When the reaction N-SiH2(NEt2)* + NH2 → N-SiH(NEt2)* + NH3 (hydrogen abstraction by a radical; following N-H* + SiH2(NEt2)2 → N-SiH2(NEt2)* + HNEt2; the grafted Si is bonded to one NH of the surface) on β-Si₃N₄(0001) terminated with 6.0 NH₂ and 6.0 NH groups per nm² (1.50 nm² cell) is calculated with r2SCAN+rVV10, the position of the slab's highest filled level on the vacuum scale prior to the reaction step is -4.36 eV, the E_LUMO − E_vac of the slab before reaction is -0.60 eV and the outward dipole moment of the cell at the transition state relative to the unreacted surface is 0.20 e Å.
When the etch step (*O)2SiF2 + MeOH(g) → (*O)SiF2(OCH3) + *OH (MeOH breaking the Si-O back bond; once the site has reacted with 1 HF) on SiO₂(101) surface in the α-cristobalite phase with a silanol number of 4.9 OH/nm² (single silanols) (1.63 nm² cell) is calculated with r2SCAN+rVV10, the vacuum-referenced highest occupied eigenvalue of the slab prior to the step is -8.20 eV, the vacuum-aligned LUMO level of the starting slab is -1.59 eV and the outward dipole moment of the cell at the TS relative to the unreacted surface is 0.24 e Å.
We ran r2SCAN+rVV10 on the etch step (*Si)2(*SiH)SiF + HF(g) + H2O(g) → (*Si)(*SiH)SiF2 + *SiH + H2O(g) (HF breaking the Si-Si back bond, with H2O as the proton's relay; biaxially strained by +2%) on Si(100)(2×1) with two H atoms per dimer (one on each Si) (1.23 nm² cell) (remark: its k-points omit Γ, so the gap may be too wide) and found that its vacuum-referenced highest occupied eigenvalue of the slab prior to the step is -5.61 eV, its vacuum-aligned LUMO level of the starting slab is -4.00 eV, its E_HOMO − E_vac of the slab (after the step, any gaseous product desorbed) is -5.75 eV and its vacuum-aligned lowest unoccupied level of the product slab, free of gaseous products is -4.02 eV.
When the etch step (*Ge)(*GeH)(*Si)Si(OH) + HF(g) + HF(g) → (*GeH)(*Si)SiF(OH) + *GeH + HF(g) (HF breaking the Si-Ge back bond, with a second HF as the proton's relay) on (OH + H)/Si₀.₅Ge₀.₅(100) (one Si–OH and one Ge–H per dimer, alternate sides of the row) (at the Si that starts bonded to O at 1.66, Si at 2.36, Ge at 2.39 and Ge at 2.47 Å, whose 2.39 Å bond breaks, 1.22 nm² cell) is calculated with r2SCAN+rVV10 (remark: its k-points omit Γ, so the gap may be too wide; one random arrangement of the alloy), the vacuum-referenced highest occupied eigenvalue of the slab prior to the step is -4.72 eV, the vacuum-aligned LUMO level of the starting slab is -3.24 eV and the E_HOMO − E_vac of the slab (after the step, any gaseous product desorbed) is -4.88 eV.